Simulation summary

Cu2ZnO3 in F222, orthorhombic (pair: Cu Zn) was studied in PET-OMATPES scaled to r2SCAN+rVV10, in a cluster expansion on structures that the potential relaxed and DFT didn't (remark: or higher), where its temperature of full disorder by a learned potential's cluster expansion, scaled to DFT equals 4000 K.